Within DFT-PBEsol, TiNbN [P4/nmm] is found to have an incompressibility of 234 GPa.
CoAl$_{2}$SO$_{8}$ [Cmmm] was studied in SevenNet-l3i5 (machine-learned potential), where its incompressibility equals 159 GPa.